First-principles data

According to HSE06 on r²SCAN+rVV10 geometries, Pbcn HfO2 (clamped to the polar phase's (001) plane at +2% biaxial strain, in its own lowest orientation) (remark: not checked against measurements) has a ΔE relative to the polar Pca2_1 film of 47.3 meV per formula unit.

At the HSE06 on r²SCAN+rVV10 geometries level, Ce-substituted HfO2 with the tetragonal P42/nmc structure and an Ce cation fraction of 6.25% (clamped to the polar phase's (001) plane at -2% biaxial strain, in its own lowest orientation, one quasi-random Hf30Ce2O64 cell) (remark: the same calculation in r2SCAN+rVV10 missed its lab check) shows a ΔE relative to the polar Pca2_1 film of 47.3 meV per formula unit.

According to HSE06 on r²SCAN+rVV10 geometries, polar orthorhombic (Pca21) HfO2 with Ti on 6.25% of the cation sites (clamped to the polar phase's (001) plane at -3% biaxial strain, in its own lowest orientation, one quasi-random Hf30Ti2O64 cell) (remark: not checked against measurements) has a ΔE relative to the polar Pca2_1 film of -74.1 meV per formula unit.

According to DFT-LDA, polar orthorhombic (Pca21) HfO2 with Al on 6.25% of the cation sites and compensating vacancies on 1.56% of the O sites (clamped to the polar phase's (001) plane at +2% biaxial strain, in its own lowest orientation, one quasi-random Hf30Al2O63 cell) (remark: not checked against measurements) has a ΔE relative to the polar Pca2_1 film of -12.6 meV per formula unit.

According to DFT (PBEsol), vacancy-compensated Al-doped ZrO2 in the antipolar Pbca structure, 6.25% Al on cation sites, 1.56% V_O on O sites (clamped to the polar phase's (001) plane at +2% biaxial strain, in its own lowest orientation, one quasi-random Zr30Al2O63 cell) (remark: not checked against measurements; the polar phase is strongly distorted) has a ΔE relative to the polar Pca2_1 film of 5.5 meV per formula unit.

At the HSE06 on r²SCAN+rVV10 geometries level, antipolar orthorhombic Pbca Hf0.5Zr0.5O2 (clamped to the polar phase's (111) plane at 0% biaxial strain, in its own lowest orientation, one quasi-random Hf16Zr16O64 cell) (remark: not checked against measurements) shows a ΔE relative to the polar Pca2_1 film of -10.3 meV per formula unit.

According to r2SCAN meta-GGA, vacancy-compensated Gd-doped Hf0.5Zr0.5O2 in the antipolar Pbca structure, 6.25% Gd on cation sites, 1.56% V_O on O sites (clamped to the polar phase's (111) plane at -3% biaxial strain, in its own lowest orientation, one quasi-random Hf15Zr15Gd2O63 cell) (remark: not checked against measurements) has a ΔE relative to the polar Pca2_1 film of -7.0 meV per formula unit.

According to r²SCAN+rVV10, polar orthorhombic (Pca21) ZrO2 with Mg on 3.12% of the cation sites and compensating vacancies on 1.56% of the O sites (clamped to the polar phase's (111) plane at -1% biaxial strain, in its own lowest orientation, one quasi-random Zr31MgO63 cell) (remark: not checked against measurements) has a ΔE relative to the polar Pca2_1 film of 0.0 meV per formula unit.

At the r²SCAN+rVV10 level, polar orthorhombic (Pca21) Hf0.5Zr0.5O2 with Mg on 3.12% of the cation sites and compensating vacancies on 1.56% of the O sites (clamped to the polar phase's (111) plane at +1% biaxial strain, in its own lowest orientation, one quasi-random Zr16Hf15MgO63 cell) (remark: not checked against measurements) shows a ΔE relative to the polar Pca2_1 film of 0.0 meV per formula unit.

At the DFT-LDA level, antipolar orthorhombic (Pbca) Hf0.5Zr0.5O2 with Y on 6.25% of the cation sites and compensating vacancies on 1.56% of the O sites (clamped to the polar phase's (111) plane at +2% biaxial strain, in its own lowest orientation, one quasi-random Hf15Zr15Y2O63 cell) (remark: not checked against measurements) shows a ΔE relative to the polar Pca2_1 film of -9.4 meV per formula unit.

According to r2SCAN meta-GGA, the antipolar Pbca phase of HfO2 with 6.25% Si substitution on the cation sublattice (clamped to the polar phase's (111) plane at -2% biaxial strain, in its own lowest orientation, one quasi-random Hf30Si2O64 cell) (remark: not checked against measurements) has a ΔE relative to the polar Pca2_1 film of 6.8 meV per formula unit.

At the DFT-LDA level, vacancy-compensated Ca-doped ZrO2 in the antipolar Pbca structure, 3.12% Ca on cation sites, 1.56% V_O on O sites (clamped to the polar phase's (001) plane at -3% biaxial strain, in its own lowest orientation, one quasi-random Zr31CaO63 cell) (remark: not checked against measurements) shows a ΔE relative to the polar Pca2_1 film of -83.8 meV per formula unit.

At the r²SCAN+rVV10 level, antipolar orthorhombic (Pbca) ZrO2 with Sc on 6.25% of the cation sites and compensating vacancies on 1.56% of the O sites (clamped to the polar phase's (001) plane at 0% biaxial strain, in its own lowest orientation, one quasi-random Zr30Sc2O63 cell) (remark: not checked against measurements) shows a ΔE relative to the polar Pca2_1 film of -8.9 meV per formula unit.

According to DFT (PBEsol), Ti-doped monoclinic ZrO2 (P21/c) with 6.25% of cation sites substituted (clamped to the polar phase's (001) plane at +3% biaxial strain, in its own lowest orientation, one quasi-random Zr30Ti2O64 cell) (remark: not checked against measurements) has a ΔE relative to the polar Pca2_1 film of -106.9 meV per formula unit.

According to HSE06 on r²SCAN+rVV10 geometries, polar orthorhombic (Pca21) HfO2 with Ca on 3.12% of the cation sites and compensating vacancies on 1.56% of the O sites (clamped to the polar phase's (001) plane at +2% biaxial strain, in its own lowest orientation, one quasi-random Hf31CaO63 cell) (remark: not checked against measurements) has a ΔE relative to the polar Pca2_1 film of -12.1 meV per formula unit.